compound, space group, case, theory, remark, result, expt.
TlAlPAs, #160, "substitutional Ti impurity at the Tl site (next to 1 As and 3 P), 1 in 8", optB88-vdW, -, net spin magnetization integrated over the cell 0.919 Bohr magnetons; largest on-site spin moment 0.573 Bohr magnetons, -
Sc2InN3(10-10) surface, #164, 11.1 Å film, RPBE, -, E_vac − E_CBM 2.9 eV, -
GaAl2N3, -, "(010)-cut slab, about 14 Å thick ({110} on the underlying cubic axes), with In for the outermost Al", HSE06@PBE, -, VBM depth below vacuum 5.3 eV, -
AlInO3, #194, "substitutional Ti impurity at the Al site, 1 in 8", DFT-PBEsol, -, lattice parameter along the a axis 3.276 angstrom; c 11.95 angstrom; average distance from the dopant site to its 5 nearest neighbors 1.931 angstrom; relative change in volume per atom 1.801 %, -
rock-salt strontium telluride, #225, "substitutional Hg impurity at the Sr site, 1 in 16", r²SCAN+SOC, doubtful: it includes the strain energy of another functional's geometry, substitution energy E_sub 4.8 eV, -
ordered AlTe0.5Se0.5, #160, "neutral Al self-interstitial, 28-atom cell, from the pure elements", PET-OMat-S+D3(BJ) (machine-learned potential), -, ΔEf 1.3 eV, -
carbon (C), #227, -, DFT-PBEsol, -, bulk elastic modulus 452 GPa, bulk modulus = 440 GPa (diamond)
Al2PAs, R3m, -, PW91, -, computed band gap 1.4 eV, -